Simulation summary

Ni2CuSn(100) (Ama2), 4.2 Å thick layer
functional: GGA-PBE
work function: 4.51 eV

NiSiAs(110) (F-43m), 5.9 Å thick layer
functional: revPBE
work function: 4.65 eV

orthorhombic tungsten diphosphide(010), 11.2 Å thick layer
functional: GGA-PBE
work function: 4.90 eV

ZrTiGe2(11-20) (P-6m2), 5.9 Å thick layer
functional: LDA
work function: 4.22 eV

GeSb2Se2Te2 (R3m), two-dimensional crystal, 2 monolayers
functional: r²SCAN
remark: doubtful
work function: 5.96 eV

MgAl2Si2, film, in (11-20) orientation,, thickness ≈ 8 Å, indices referred to the ordered cell, Tl substituted for the outermost Al
functional: HSE06
remark: doubtful
work function: 3.87 eV

AuCuAl4(110) (Cmme), 8.8 Å thick layer
functional: r²SCAN
work function: 4.44 eV

PdInSn2(11-20) (P-3m1), 8.9 Å thick layer
functional: GGA-PBEsol
work function: 4.42 eV

MnP-type chromium(III) phosphide(001), 8.9 Å thick layer
functional: GGA-PBE
remark: doubtful
work function: 4.95 eV

face-centered cubic platinum(001), 13.7 Å thick layer
functional: GGA-PBE
work function: 5.49 eV
expt.: Pt (Fm-3m): work function = 5.3 eV (electrode metal)

PtNiSi2(010) (Pmc21), 11.7 Å thick layer
functional: GGA-PBE
work function: 4.70 eV

CeNi2Ge2 (I4/mmm), (100) surface, 4.1 Å film
functional: r²SCAN
work function: 4.15 eV

WC-type NbN (P-6m2), (11-20) surface, 11.8 Å film
functional: GGA-PBE
work function: 4.09 eV
expt.: NbN (phase not stated): work function = 3.92 eV

palladium (Pd), film, in (001) orientation,, ca. 10 Å thick, outermost palladium exchanged for copper
functional: GGA-PBEsol
work function: 4.59 eV

tetragonal WSi2 (I4/mmm), (101) surface, 8.9 Å film
functional: GGA-PBEsol
work function: 5.07 eV
expt.: WSi2 (I4/mmm): work function = 4.62 eV

WMo3 (Cmmm), (010) surface, 6.7 Å film
functional: LDA
work function: 5.00 eV